DFT results

We ran r2SCAN+rVV10 on Pd4Au3In2 (space group C2/m, #12) and found that its calculated VBM–CBM gap is 0.00 eV.

We ran HSE06 on Cu2ZnGeTeSe3 (space group P1, #1) and found that its calculated VBM–CBM gap is 0.97 eV.

When LaScZn2 (space group P4/mmm, #123) is calculated with r2SCAN+SOC, the calculated VBM–CBM gap is 0.00 eV.

When Hf2FeIn (space group P4/mmm, #123) is calculated with HSE06, the calculated VBM–CBM gap is 0.00 eV.

We ran r2SCAN on the Sc6PtTe2(10-10) surface (space group P-62m, #189) (6.7-Å-thick slab) and found that its calculated VBM–CBM gap is 0.00 eV.

When CaMg5Cu2 (space group Immm, #71) is calculated with PBEsol, the calculated VBM–CBM gap is 0.00 eV.

When PrRu2P2 (space group I4/mmm) is calculated with OFR2, the calculated VBM–CBM gap is 0.00 eV.

When HfTiSi (space group P-62m, #189) is calculated with HSE06, the calculated VBM–CBM gap is 0.00 eV.